Computed values

Fe(NH3)(OH)(H2O)3⁺ (aq), trigonal bipyramidal, quintet by B3LYP-D4/C-PCM with no outer waters -> Fe–NH3 bond length 2.142 angstrom, d(Fe–OH) 1.914 angstrom, minimum Fe–O(H2O) bond distance 2.134 angstrom, longest Fe–water bond distance 2.235 angstrom
[Fe(NH3)(H2O)5]²⁺(aq), oct., mult. = 5 by B3LYP-D4/C-PCM with no outer waters -> Fe–NH3 bond length 2.146 angstrom, minimum Fe–O(H2O) bond distance 2.165 angstrom, longest Fe–water bond distance 2.183 angstrom